First-principles data

Q: What does r²SCAN-D4//ωB97X-D3(BJ) give for gaseous RuMe⁻ (triplet, anion of: methylruthenium)?
A: The electronic energy difference E(quintet) − E(triplet) is 0.39 eV.

Q: What does PBE0-D3(BJ)//ωB97X-D3(BJ) give for gaseous Mo(EtCp)(CO)⁻ (triplet, anion of: carbonyl(ethylcyclopentadienyl)molybdenum) (remark: a ground state's spin is unsure)?
A: The electronic energy difference E(quintet) − E(triplet) is 0.01 eV.